Computed values

| Compound | Space group | System | Theory | Average outward displacement of the defect's nearest neighbors [Å] | Largest displacement of a host atom [Å] |
|---|---|---|---|---|---|
| Mg2 S5 Te1 Zn4 | P3 | Vac_Zn× (next to 3 S and 1 Te), 36-atom cell | r²SCAN | 0.054 | 0.240 |